crystal  space group  case  method  remark  result
m-hafnia  -  pair made of O-site F and Hf-site Sn, charge +1, on the O site with 3 Hf at 2.04 to 2.14 Å, atom: Hf with 6 O at 2.03 to 2.23 Å and 1 F at 2.16 Å, 2.2 Å from the defect  HSE06 ΔSCF on r2SCAN geometries  such values missed their lab check, which had only other elements; the frozen core may make Hf's shifts 10 to 20% too large  Hf 4f core-level shift relative to the perfect crystal 0.54 eV
zircon-type hafnium silicate  -  Hf-site vacancy, charge 0, atom: Hf with 7 O at 1.97 to 2.23 Å, 3.7 Å from the defect  HSE06 ΔSCF on r2SCAN geometries  such values missed their lab check, which had only other elements; the frozen core may make Hf's shifts 10 to 20% too large  Hf 4f core-level shift relative to the perfect crystal -0.32 eV
HfO2 on Si(001)  -  Hf atom (bonded to 7 O at 1.96 to 2.67 Å; 6.9 Å into the amorphous HfO2 from the interface) in a stack  HSE06 ΔSCF  atoms' shifts narrowly missed their lab check; one small model of the interface; the frozen core made Hf's shifts 21% too large in test molecules  Hf 4f core-electron binding energy shift (ΔCEBE), with the a-HfO₂ interior average set to zero -0.31 eV
HfO₂ on the In-terminated InAs(001) surface  -  Hf atom (bonded to 7 O at 1.98 to 2.21 Å; 5.9 Å into the amorphous HfO2 from the interface) in a stack  HSE06 ΔSCF  atoms' shifts narrowly missed their lab check; one small model of the interface; the frozen core made Hf's shifts 21% too large in test molecules  Hf 4f core-electron binding energy shift (ΔCEBE), with the a-HfO₂ interior average set to zero 0.01 eV
amorphous HfO₂ MIM capacitor with Ru(0001) electrodes  -  Hf atom (bonded to 6 O at 2.01 to 2.23 Å; 3.1 Å into the amorphous HfO2 from the electrode's outer plane) in a stack  r2SCAN ΔSCF  atoms' shifts narrowly missed their lab check; one small model of the interface; the stack has a lower, rebuilt form; the shift's zero is unsure by a few tenths of an eV; the frozen core made Hf's shifts 21% too large in test molecules  EB − ⟨EB⟩ for Hf 4f (average taken in amorphous HfO₂, 3–5.5 Å from the metal) -0.19 eV
HfZrO4  Pc  Al on Hf's site next to F on O's site, polar orthorhombic phase, Hf and Zr in alternate (001) planes, charge 0, on the O site with 2 Hf at 2.04 to 2.13 Å and 1 Zr at 2.17 Å, atom: Hf with 6 O at 2.01 to 2.25 Å and 1 F at 2.39 Å, 2.4 Å from the defect  HSE06 ΔSCF on r2SCAN geometries  such values missed their lab check, which had only other elements; the frozen core may make Hf's shifts 10 to 20% too large  Hf 4f core-level shift relative to the perfect crystal 0.24 eV
IGZO  P2/m  pair made of In-site Hf and an In-site vacancy, Ga and Zn ordered in rows, charge -2, on the In site with 6 O at 2.15 to 2.21 Å and the In site with 6 O at 2.17 to 2.23 Å, atom: Hf with 6 O at 1.97 to 2.25 Å, part of the defect  PBEsol ΔSCF on r2SCAN geometries  such values missed their lab check, which had only other elements; the frozen core may make Hf's shifts 10 to 20% too large  Hf 4f core-level shift with respect to Hf_Ga in the +1 charge state -0.90 eV
TiN(001)–amorphous HfO₂–TiN(001) junction with O added at an areal density of 5.2 nm⁻²  -  Hf atom (bonded to 5 O at 2.00 to 2.14 Å and 1 F at 2.06 Å; bonded to the added F; 3.1 Å into the amorphous HfO2 from the electrode's outer plane) at interstitial F (2.5 Å into the amorphous HfO2 from the electrode's outer plane) in a stack  PBEsol ΔSCF on r2SCAN geometries  atoms' shifts narrowly missed their lab check; one small model of the interface; the stack has a lower, rebuilt form; includes a wider rearrangement of the stack; atoms move off their sites; the shift's zero is unsure by a few tenths of an eV; the frozen core made Hf's shifts 21% too large in test molecules  ΔBE(Hf 4f) vs. the defect-free a-HfO₂ average at 3–5.5 Å from the metal -0.13 eV; initial-state component of the Hf 4f CLS vs. the mean line in defect-free a-HfO₂ at 3–5.5 Å from the metal -0.22 eV; final-state binding-energy shift ΔE_final of Hf 4f w.r.t. the site average in pristine a-HfO₂ at a distance of 3 to 5.5 Å from the metal 0.09 eV
a-HfO₂-coated MoS₂ monolayer  -  Hf atom (bonded to 6 O at 2.02 to 2.46 Å; 2.1 Å from the defect's centre; 2.0 Å into the amorphous HfO2 from the interface) at an O dangling bond (backed by one Hf) (charge -1; 2.0 Å into the amorphous HfO2 from the interface) in a stack  PBEsol ΔSCF on HSE06+D3(BJ) geometries  atoms' shifts narrowly missed their lab check; one small model of the interface; the frozen core made Hf's shifts 21% too large in test molecules  Hf 4f core-level shift with respect to the mean binding energy in the interior of a-HfO₂ without the defect -0.36 eV; initial-state term of the Hf 4f XPS chemical shift, measured from the mean peak position within the amorphous HfO₂ layer of the model without the defect -0.33 eV; core-hole relaxation contribution to the Hf 4f chemical shift vs. the defect-free a-HfO₂ interior average -0.03 eV
metal–insulator–metal stack of o-Hf₀.₅Zr₀.₅O₂ and two W(001) contacts, enriched in oxygen by 6.0 atoms per nm²  -  Hf atom (bonded to 7 O at 2.09 to 2.27 Å; 2.3 Å from the defect's centre; 2.8 Å into the orthorhombic Hf0.5Zr0.5O2 from the electrode's outer plane that the polarization points away from) at an O vacancy (3.9 Å into the orthorhombic Hf0.5Zr0.5O2 from the electrode's outer plane that the polarization points away from) in a stack  r2SCAN ΔSCF  atoms' shifts narrowly missed their lab check; one small model of the interface; the stack has a lower, rebuilt form; includes a wider rearrangement of the stack; a final state screened by an electron from the metal, up to 1 eV under the poorly screened one; the frozen core made Hf's shifts 21% too large in test molecules  Hf 4f core-level shift (CLS) referenced to the same atom in the defect-free cell -0.03 eV
monoclinic HfO₂(010) sandwiched between Mo(110) electrodes with 5.6 additional O atoms/nm²  -  Hf atom (bonded to 7 O at 2.01 to 2.24 Å; 3.2 Å into the monoclinic HfO2(010) from the electrode's outer plane) in a stack  PBEsol ΔSCF on r2SCAN geometries  atoms' shifts narrowly missed their lab check; one small model of the interface; the shift's zero is unsure by a few tenths of an eV; the frozen core made Hf's shifts 21% too large in test molecules  hafnium 4f binding energy minus its average over the monoclinic HfO₂(010) region 3 to 5.5 Å away from the metal -0.29 eV; initial-state Hf 4f CLS vs. the mean line in m-HfO₂(010) 3–5.5 Å from the metal -0.29 eV; screening part of the Hf 4f CLS vs. the mean line in m-HfO₂(010) at 3–5.5 Å from the metal 0.00 eV
a-HfO₂ on a-Al₂O₃  -  Hf atom (bonded to 5 O at 2.02 to 2.46 Å and 1 Hf at 3.43 Å; 1.7 Å from the defect's centre; 4.4 Å into the amorphous HfO2 from the interface) at an O vacancy (charge 0; 3.1 Å into the amorphous HfO2 from the interface) in a stack  r2SCAN ΔSCF on HSE06 geometries  atoms' shifts narrowly missed their lab check; one small model of the interface; the frozen core made Hf's shifts 21% too large in test molecules  Hf 4f core-level shift with respect to the mean binding energy in the interior of a-HfO₂ without the defect -0.50 eV